DFT results

Q: What does PBEsol give for As substituting for Bi in SrAuBi in P63/mmc (1 in 8)?
A: The substitution energy is -0.45 eV.

Q: What does r2SCAN give for a neutral nitrogen interstitial (Nᵢ) in YPdAl in Pnma, orthorhombic (24 atoms per supercell)?
A: The maximum host-atom displacement Δr_max is 0.136 Å.